{"formula": "BaBi2Ga2O7", "sg": "R32", "xc": "HSE06", "theoretical smallest direct gap [eV]": 4.695}
{"formula": "CuIr7", "sg": "Fm-3m", "xc": "PBEsol", "DOS within ~0.2 eV of E_F [states/eV per atom]": 1.335}
{"formula": "Al5CuRh4", "sg": "P4/mmm", "xc": "PET-OMat-S (machine-learned potential)", "modulus of rigidity (Hill average) [GPa]": 82.25, "Young's modulus (Voigt–Reuss–Hill average) [GPa]": 212.4, "C11 [GPa]": 266.2, "C12 [GPa]": 115.5, "C13 [GPa]": 135.3, "C33 [GPa]": 222.9}
{"formula": "PuFe3B2", "sg": "P6/mmm", "xc": "MS-PBEl", "remark": "doubtful", "magnetic moment [μB/atom]": 0.4}
{"formula": "TaPt2S4Te2", "sg": "C2/m", "case": "+3% biaxial strain in the (001) plane", "xc": "r2SCAN", "lattice parameter a [Å]": 19.23, "lattice constant b [Å]": 3.728, "lattice constant c [Å]": 6.183, "density ρ [g/cm³]": 7.185, "avg. NN distance r_NN [Å]": 2.499, "min. S–1NN distance [Å]": 2.403}
{"formula": "CdCl6CsIn", "sg": "P312", "xc": "MS1", "remark": "doubtful", "hole eff. mass (directional harmonic avg.) [mₑ]": 5.508}
{"formula": "CO2", "sg": "Pbcn", "case": "at 0.5 GPa", "xc": "r2SCAN", "m_e* [mₑ]": 0.71}
{"formula": "PdCu4Ag2In2", "sg": "C2/m", "xc": "r2SCAN", "mean distance d_avg of the 12 nearest atoms from the Pd site [Å]": 2.792}